[r2SCAN] B2 InPd: electronic density of states near the Fermi level (within about 0.2 eV) = 0.310 states/eV per atom, mean Fermi velocity ⟨v_F⟩ = 11.15 10⁵ m/s, polarization-averaged intraband plasma energy = 8.034 eV, ρ × λ (directional average) = 8.976 10⁻¹⁶ Ω m², relative energy E_rel (reference: P213 structure) = 6.58 meV atom⁻¹
[r²SCAN-L] AlZnAu₂Mg (space group P3m1): electronic density of states near the Fermi level (within about 0.2 eV) = 0.246 states/eV per atom
[HSE06] CaF2-type platinum dialuminide, shear strain of +2.25% between the [001] and [110] directions: electronic density of states near the Fermi level (within about 0.2 eV) = 0.337 states/eV per atom, mean Fermi velocity ⟨v_F⟩ = 11.66 10⁵ m/s, strain energy = 2.065 meV atom⁻¹, shearing stress = 1.518 GPa
[optB88-vdW] RuGe₂ (space group C2/m), under an applied pressure of 20 GPa: electronic density of states near the Fermi level (within about 0.2 eV) = 0.187 states/eV per atom
[SCAN] Cr₄N (space group Cmmm), under an applied pressure of 2.5 GPa: electronic density of states near the Fermi level (within about 0.2 eV) = 1.093 states/eV per atom
[r²SCAN+SOC] Au₅Y (space group F-43m): electronic density of states near the Fermi level (within about 0.2 eV) = 0.498 states/eV per atom
[PBEsol] GaAgRhCa₂ (space group Imm2): electronic density of states near the Fermi level (within about 0.2 eV) = 0.479 states/eV per atom, G_Hill = 28.12 GPa, E_VRH = 73.82 GPa, polycrystalline Poisson's ratio ν (Hill average) = 0.313, polycrystalline longitudinal elastic wave velocity v_l = 4.298 km s⁻¹, isotropic aggregate V_S = 2.244 km s⁻¹
[LAK] AgPdSrLa (space group Amm2): electronic density of states near the Fermi level (within about 0.2 eV) = 0.785 states/eV per atom, mean Fermi velocity ⟨v_F⟩ = 4.228 10⁵ m/s
[HSE06] Ba2Ga3Si (space group P-6m2): electronic density of states near the Fermi level (within about 0.2 eV) = 0.438 states/eV per atom
[PBEsol] ordered Si₀.₅Ge₀.₁₂₅Sn₀.₃₇₅ (space group R3m), under biaxial strain of +1% in the (0001) plane: electronic density of states near the Fermi level (within about 0.2 eV) = 0.180 states/eV per atom, strain energy = 1.849 meV atom⁻¹, mean biaxial stress (tension positive) = 1.187 GPa
[AM05] Sn₂Ag (space group Pnnm): electronic density of states near the Fermi level (within about 0.2 eV) = 0.392 states/eV per atom
[HSE06] ZrPtIn (space group P-62m): electronic density of states near the Fermi level (within about 0.2 eV) = 0.202 states/eV per atom